Computed values

- amorphous SiO2 with 4.1 OH/nm², reaction O-H* + TaCl5 → O-TaCl4* + HCl at a full inhibitor layer of (dimethylamino)trimethylsilane (bound by SiMe3(NMe2) + H* → SiC3H9* + C2H7N; 2.8 per nm²), supercell area 1.45 nm², p_gas = 10 Pa: transition-state theory on HSE06-D3(BJ)//r2SCAN+rVV10 (remark: not checked against measurements; one patch of a glass that a learned potential made; the slab has a lower form; with estimated vibrations) common logarithm of the forward reaction rate coefficient (per second, from the adsorbed state) at 400 °C -2.3
- B2 HgLi, r2SCAN-optimized geometry: r2SCAN Sharvin conductance per unit area through the (001) plane 0.771 ×10¹⁵ S/m², Sharvin conductance per unit area through the (110) plane 0.820 ×10¹⁵ S/m², Sharvin conductance per unit area through the (111) plane 0.868 ×10¹⁵ S/m²
- diamond cubic silicon [Fd-3m, #227], defect pair of an interstitial C atom and Al at a substitutional site, charge -1, atom: C with 3 Si at 1.76 to 1.80 Å, part of the defect: PBEsol ΔSCF on r2SCAN geometries (remark: such values missed their lab check; one k-point can split like atoms by about 0.3 eV) ΔEB(C 1s) relative to C_Si (q = 0) -2.65 eV
- shorted capacitor of monoclinic (P21/c) HfO2 (001) between Si-ended CoSi2(001) electrodes, 8 cation planes thick, clamped to the polar phase's lattice, twofold axis a along the polar phase's long axis, fluorite-type CoSi2 strained to fit the film, abrupt single-domain model: RPBE on r2SCAN+rVV10 geometries (remark: not checked against measurements; the electrode is strained by up to 5.6%) energy relative to the same capacitor with the film in the polar phase -76 meV per formula unit, part of the energy relative to the polar capacitor that comes from the two interfaces and the field 0.01 J/m²
- Si-doped t-ZrO2 (P42/nmc) with 6.25% cation substitution and 1.56% of O sites vacant, the vacancies left uncompensated, σ = 0, single SQS configuration, Zr30Si2O63: r2SCAN+rVV10 ρ 5.938 g/cm³, effective frequency of the polar phonons 232 1/cm
- C solute at the (10-13)[1-210] STGB in hcp Ru, interstitial, 2.25 solute atoms/nm²: PBEsol + Landauer transport (remark: the same calculation in r2SCAN missed its lab check on pure metals' clean boundaries; may not be converged) excess specific resistance relative to the clean boundary 0.024 fΩ m², area-normalized resistance 0.344 fΩ m², mean electron reflection probability 37.6 %, specific Landauer conductance (per unit area) 1.091 ×10¹⁵ S/m²
- tungsten ad-atom on a free-standing WSi2N4 sheet one layer thick: HSE06 charge state with the lowest formation energy at midgap EF 0.00 e, maximum stable defect charge q_max 1 e, minimum stable charge state -1 e
- gaseous bis(pentamethylcyclopentadienyl)strontium (Sr(C5Me5)2), C atom (bonded to 3 H and C; one of 10 alike), molecule in vacuo: RPBE ΔSCF on r2SCAN+rVV10 geometries (remark: its lab check passed, but lacked some of these elements) carbon 1s ionisation energy referred to the vacuum level and calibrated against one measured line 290.10 eV, ΔBE(C 1s) vs. gas-phase CH4 (reference C bonded to 4 H) -0.74 eV